First-principles data

When tetragonal Sr2Pd3Ge4Si in P-4m2, tetragonal is calculated with r²SCAN, the electrons per atom (filled shells, Si 3p) is 2.7 and the band centre from the Fermi level (filled shells, Si 3p) is -4.12 eV.

We ran r²SCAN on Dy3Ga5O12 in Ia-3d and found that its electrons per atom (filled shells, O 2p) is 4.9 and its band centre from the valence band top (filled shells, O 2p) is -1.77 eV.

We ran r²SCAN on hexagonal Hf3Zr3CuSb2 in P-62m, hexagonal and found that its electrons per atom (filled shells, Hf 5d) is 3.1, its band centre from the Fermi level (filled shells, Hf 5d) is -1.71 eV, its electrons per atom (filled shells, Zr 4d) is 3.2, its band centre from the Fermi level (filled shells, Zr 4d) is -1.68 eV, its electrons per atom (filled shells, Cu 3d) is 9.5 and its band centre from the Fermi level (filled shells, Cu 3d) is -3.85 eV.

When antifluorite Mg2Ge in Fm-3m, cubic is calculated with r²SCAN, the electrons per atom (filled shells, Ge 4s) is 1.7, the band centre from the valence band top (filled shells, Ge 4s) is -8.60 eV, the electrons per atom (filled shells, Ge 4p) is 4.7 and the band centre from the valence band top (filled shells, Ge 4p) is -2.32 eV.

We ran r²SCAN on Ni3Pd12Zn in P4/mmm and found that its electrons per atom (filled shells, Ni 3d) is 8.7, its band centre from the Fermi level (filled shells, Ni 3d) is -1.97 eV, its electrons per atom (filled shells, Pd 4d) is 9.3, its band centre from the Fermi level (filled shells, Pd 4d) is -2.83 eV, its electrons per atom (filled shells, Zn 3d) is 10 and its band centre from the Fermi level (filled shells, Zn 3d) is -7.03 eV.

When tetragonal Ta5Ga2Si in I4/mcm, tetragonal is calculated with r²SCAN, the electrons per atom (filled shells, Si 3p) is 2.9 and the band centre from the Fermi level (filled shells, Si 3p) is -3.60 eV.

When NbTeSe in R3m is calculated with r2SCAN+rVV10, the electrons per atom (filled shells, Nb 4d) is 4.2, the band centre from the Fermi level (filled shells, Nb 4d) is -2.66 eV, the electrons per atom (filled shells, Te 5s) is 1.8, the band centre from the Fermi level (filled shells, Te 5s) is -11.17 eV, the electrons per atom (filled shells, Te 5p) is 4.1 and the band centre from the Fermi level (filled shells, Te 5p) is -2.77 eV.

We ran r²SCAN on monoclinic Ca8Pt2Si in Cm, monoclinic and found that its electrons per atom (filled shells, Pt 5d) is 9.5, its band centre from the Fermi level (filled shells, Pt 5d) is -3.10 eV, its electrons per atom (filled shells, Si 3p) is 4.3 and its band centre from the Fermi level (filled shells, Si 3p) is -1.61 eV.

When monoclinic RbLaI4 in C2/c, monoclinic is calculated with r2SCAN+rVV10, the electrons per atom (filled shells, Rb 4p) is 6.0, the band centre from the valence band top (filled shells, Rb 4p) is -9.79 eV, the electrons per atom (filled shells, La 5d) is 1.7, the electrons per atom (filled shells, La 4f) is 0.2, the band centre from the valence band top (filled shells, La 4f) is -0.70 eV and the electrons per atom (filled shells, I 5p) is 5.4.

When tetragonal Sr2SeO5 in I4mm, tetragonal is calculated with r²SCAN, the electrons per atom (filled shells, Se 4p) is 1.4, the band centre from the valence band top (filled shells, Se 4p) is -5.71 eV, the electrons per atom (filled shells, O 2p) is 5.0 and the band centre from the valence band top (filled shells, O 2p) is -2.29 eV.

We ran r²SCAN on trigonal LiYbAlCl6 in P-31c, trigonal and found that its electrons per atom (filled shells, Cl 3p) is 5.5 and its band centre from the valence band top (filled shells, Cl 3p) is -5.91 eV.

We ran r2SCAN+U on hexagonal LaMnO3 in P63/mmc, hexagonal and found that its electrons per atom (filled shells, O 2p) is 4.9 and its band centre from the Fermi level (filled shells, O 2p) is -2.76 eV.

When monoclinic La6Pt3C in P21/c, monoclinic is calculated with r²SCAN, the electrons per atom (filled shells, C 2p) is 3.1 and the band centre from the Fermi level (filled shells, C 2p) is -1.74 eV.

When trigonal InGaSiF6 in P3m1, trigonal is calculated with r²SCAN, the electrons per atom (filled shells, Ga 4p) is 0.5, the band centre from the valence band top (filled shells, Ga 4p) is -3.75 eV, the electrons per atom (filled shells, Si 3p) is 0.7, the band centre from the valence band top (filled shells, Si 3p) is -6.30 eV, the electrons per atom (filled shells, F 2p) is 5.6 and the band centre from the valence band top (filled shells, F 2p) is -4.21 eV.

When Cs3Rb2Cl3F2 in I4/mmm is calculated with r2SCAN+rVV10, the electrons per atom (filled shells, F 2p) is 5.9 and the band centre from the valence band top (filled shells, F 2p) is -1.03 eV.

We ran r²SCAN on monoclinic SrNb4O8 in Cm, monoclinic and found that its electrons per atom (filled shells, Nb 4d) is 3.0, its band centre from the Fermi level (filled shells, Nb 4d) is -5.33 eV, its electrons per atom (filled shells, O 2p) is 4.9 and its band centre from the Fermi level (filled shells, O 2p) is -6.02 eV.

When tetragonal Ba2Zn3Al4Sn in P-4m2, tetragonal is calculated with r²SCAN, the electrons per atom (filled shells, Ba 5p) is 5.9, the band centre from the Fermi level (filled shells, Ba 5p) is -13.39 eV, the electrons per atom (filled shells, Zn 3d) is 10, the band centre from the Fermi level (filled shells, Zn 3d) is -7.33 eV, the electrons per atom (filled shells, Al 3p) is 2.8 and the band centre from the Fermi level (filled shells, Al 3p) is -2.46 eV.

We ran r2SCAN+rVV10 on C10H12CdO8 in C2/c and found that its electrons per atom (filled shells, Cd 4d) is 10, its band centre from the valence band top (filled shells, Cd 4d) is -7.41 eV, its electrons per atom (filled shells, H 1s) is 0.6, its band centre from the valence band top (filled shells, H 1s) is -6.63 eV, its electrons per atom (filled shells, C 2p) is 2.5 and its band centre from the valence band top (filled shells, C 2p) is -5.70 eV.

We ran r²SCAN on cubic ZnSn2 in Fm-3m, cubic and found that its electrons per atom (filled shells, Zn 3d) is 10, its band centre from the Fermi level (filled shells, Zn 3d) is -7.90 eV, its electrons per atom (filled shells, Sn 5s) is 1.7, its band centre from the Fermi level (filled shells, Sn 5s) is -6.97 eV, its electrons per atom (filled shells, Sn 5p) is 2.7 and its band centre from the Fermi level (filled shells, Sn 5p) is -3.35 eV.

We ran r²SCAN on Rb3Y(IO3)6 in P-1 and found that its electrons per atom (filled shells, Rb 4p) is 6.0, its band centre from the valence band top (filled shells, Rb 4p) is -8.51 eV, its electrons per atom (filled shells, Y 4d) is 1.2, its band centre from the valence band top (filled shells, Y 4d) is -3.25 eV, its electrons per atom (filled shells, I 5p) is 2.2 and its band centre from the valence band top (filled shells, I 5p) is -5.00 eV.

When monoclinic BaAc2I8 in C2/m, monoclinic is calculated with r2SCAN+rVV10, the electrons per atom (filled shells, Ba 5p) is 6.0, the band centre from the valence band top (filled shells, Ba 5p) is -12.50 eV, the electrons per atom (filled shells, Ac 6d) is 1.8, the electrons per atom (filled shells, Ac 5f) is 0.5, the band centre from the valence band top (filled shells, Ac 5f) is -2.58 eV and the electrons per atom (filled shells, I 5p) is 5.4.

When hexagonal Sc6NiSn2 in P-62m, hexagonal is calculated with r²SCAN, the electrons per atom (filled shells, Sc 3d) is 1.9, the band centre from the Fermi level (filled shells, Sc 3d) is -1.44 eV, the electrons per atom (filled shells, Ni 3d) is 8.8, the band centre from the Fermi level (filled shells, Ni 3d) is -2.22 eV, the electrons per atom (filled shells, Sn 5s) is 1.4 and the band centre from the Fermi level (filled shells, Sn 5s) is -7.83 eV.

We ran r²SCAN on pyrochlore Lu2Ge2O7 and found that its electrons per atom (filled shells, Ge 4p) is 1.0, its band centre from the valence band top (filled shells, Ge 4p) is -4.50 eV, its electrons per atom (filled shells, O 2p) is 5.0 and its band centre from the valence band top (filled shells, O 2p) is -2.57 eV.

We ran r²SCAN on tetragonal Sr2Au3Ga4Sb in P-4m2, tetragonal and found that its electrons per atom (filled shells, Au 5d) is 9.6, its band centre from the Fermi level (filled shells, Au 5d) is -5.07 eV, its electrons per atom (filled shells, Ga 4s) is 1.4, its band centre from the Fermi level (filled shells, Ga 4s) is -6.21 eV, its electrons per atom (filled shells, Ga 4p) is 2.4 and its band centre from the Fermi level (filled shells, Ga 4p) is -3.12 eV.